| crystal | symmetry | functional | absorption of a small sphere in water (400 to 700 nm) [μm²/μm³] | absorption of a small sphere in water (700 to 1350 nm) [μm²/μm³] |
|---|---|---|---|---|
| Ag8Te | I4/mmm, #139 | r2SCAN meta-GGA | 23 | 4.2 |
| Au5Pd5Y2 | C2/m, #12 | r2SCAN meta-GGA | 16 | 5.8 |
| Sr2GaAl7 | P-4m2 | r2SCAN meta-GGA | 8.6 | 4.6 |
| Ta10Ge7 | P-31m | r2SCAN meta-GGA | 14 | 4.1 |
| AlCuNiZr | P63mc, #186 | r2SCAN meta-GGA | 11 | 6.7 |
| SnPd5Hf | P4/mmm, #123 | r2SCAN meta-GGA | 11 | 2.5 |
| CuCo8 | I4/mmm, #139 | r2SCAN meta-GGA | 15 | 3.6 |
| Ti3PN | Cmcm, #63 | r2SCAN meta-GGA | 17 | 4.5 |
| NbHf2B2 | P4/mbm, #127 | r2SCAN meta-GGA | 18 | 5.3 |
| AgCu7 | P4/mmm, #123 | r2SCAN meta-GGA | 27 | 1.1 |
| La2Sc2As2O | I4/mmm | r2SCAN meta-GGA | 19 | 9.6 |
| In3IrLa3Ge2 | P-62m, #189 | r2SCAN meta-GGA | 10 | 3.0 |